Simulation summary

A (0 1 0) slab of Li2NbO3 (space group C2/m) (8.8 Å film) was studied in r2SCAN+D3(BJ)-ATM, where its ionization potential (IP) equals 4.27 eV. Within HISS, the (100) surface of Ag2InBS4 (space group I-4) (5.5 Å film) is found to have an ionization potential (IP) of 6.25 eV. Neutral S on the Se site (S_Se) in a sheet of Sn3S4Se2 (36-atom cell) was studied in optB86b-vdW (remark: doubtful), where its ionization potential (IP) equals 6.51 eV. A slab model of the (100) surface of SrS3 (about 13 Å thick, with Se for the outermost S) was studied in HSE06 hybrid DFT, where its ionization potential (IP) equals 5.98 eV. Within HSE06 hybrid DFT, a (0 1 0) slab of Ga2SSe2 (space group Cm) (9.4 Å film) is found to have an ionization potential (IP) of 6.37 eV. A (110) film of Rb2TeO2F4 (about 10 Å thick ({10-10} on the underlying hexagonal axes), with K for the outermost Rb) was studied in TASK, where its ionization potential (IP) equals 6.35 eV. Within HSE06 hybrid DFT, a two-dimensional (2D) nanosheet of CdSn2O2Br2 (space group C2/m) (3 layers) is found to have an ionization potential (IP) of 6.26 eV. Within HISS, the (100) surface of Mg3ZnO4 (space group Imm2) (3.5 Å film) is found to have an ionization potential (IP) of 6.64 eV. A (10-10) slab of MgZn2F6 (space group P-31m) (8.8 Å film) was studied in DFT (PBEsol), where its ionization potential (IP) equals 7.85 eV. Within HSE06 hybrid DFT, a (11-20) slab of KPrO2 (space group R-3m) (3.6 Å film) is found to have an ionization potential (IP) of 2.60 eV. A (0 1 0) slab of Sc2Se3 (space group P21/m) (3.8 Å film) was studied in r2SCAN+D3(BJ)-ATM, where its ionization potential (IP) equals 6.31 eV. Within r2SCAN meta-GGA, a (0 0 1) slab of KHSe3 (space group P-1) (12.6 Å film) is found to have an ionization potential (IP) of 5.01 eV. Within DFT-LDA, a two-dimensional (2D) nanosheet of AgNCO (space group P21/m) (3 layers) is found to have an ionization potential (IP) of 7.59 eV. Within HSE06 hybrid DFT, the (100) surface of anti-B-sesquioxide-type Mg3N2 (space group C2/m) (15.3 Å film) is found to have an ionization potential (IP) of 4.65 eV. The (010) surface of RbKSe5 (space group Cm) (8.4 Å film) was studied in DFT (PBEsol), where its ionization potential (IP) equals 4.41 eV. A (0 0 1) slab of Na4SnSe4 (space group P-421c) (7.3 Å film) was studied in HSE06 hybrid DFT, where its ionization potential (IP) equals 6.31 eV. A (11-20) slab of GaAlPAs (space group P3m1) (7.8 Å film) was studied in DFT (PBEsol), where its ionization potential (IP) equals 5.50 eV. A two-dimensional (2D) nanosheet of Mo2SSe2Te (space group Cm) (3 layers) was studied in mTASK (remark: doubtful), where its ionization potential (IP) equals 4.21 eV. Within BEEF-vdW, a sheet of FeGeOSe (space group Pca21) (2 layers) (remark: not the ground state; doubtful: the cells may differ in a second way, such as a distortion that only some of them made, so their differences needn't come from the stated change) is found to have an ionization potential (IP) of 4.73 eV. A (1 0 0) slab of Hg3Zn2Te5 (space group Imm2) (8.9 Å film) was studied in r2SCAN meta-GGA, where its ionization potential (IP) equals 5.25 eV. A (1 1 0) slab of Tl2GeF6 (space group Fm-3m) (12.0 Å film) was studied in DFT (PBEsol), where its ionization potential (IP) equals 7.85 eV. A (11-20) slab of Rb2K2BeAs2 (space group R-3m) (8.5 Å film) was studied in r2SCAN meta-GGA, where its ionization potential (IP) equals 2.69 eV. A (11-20) slab of InAl2B2As5 (space group R3m) (3.8 Å film) was studied in DFT (PBEsol), where its ionization potential (IP) equals 5.46 eV. Within DFT (PBEsol), a (1 0 1) slab of Cs2TeCl4I2 (space group I4/mmm) (6.3 Å film) is found to have an ionization potential (IP) of 5.84 eV. Within optPBE-vdW, a (0 1 0) slab of InAl3AsSb3 (space group Cm) (6.5 Å film) is found to have an ionization potential (IP) of 5.14 eV. Within HSE06 hybrid DFT, a (0 1 0) slab of Ba4Bi2S (space group C2/m) (9.6 Å film) is found to have an ionization potential (IP) of 2.33 eV. A slab model of the (001) surface of CaSn2Te3 (about 13 Å thick ({110} on the underlying cubic axes), with Se for the outermost Te) was studied in DFT (PBEsol), where its ionization potential (IP) equals 5.15 eV. Within DFT-LDA, a two-dimensional (2D) nanosheet of VTe2H (space group R3m) (1 layer) is found to have an ionization potential (IP) of 5.09 eV. Within SOGGA, a (0 0 1) slab of Sr2Sn (space group Pnma) (10.0 Å film) is found to have an ionization potential (IP) of 2.58 eV. Within r2SCAN meta-GGA, a (0 1 0) slab of YbTaO4 (space group P2/c) (16.0 Å film) (remark: 4f levels left out) is found to have an ionization potential (IP) of 8.06 eV. A (1 1 0) slab of BeGeSb2 (space group I-42d) (10.3 Å film) was studied in HISS, where its ionization potential (IP) equals 5.19 eV. Within rev-vdW-DF2, a sheet of Ge2Bi2Se5 (space group P-3m1) (2 layers) is found to have an ionization potential (IP) of 5.47 eV.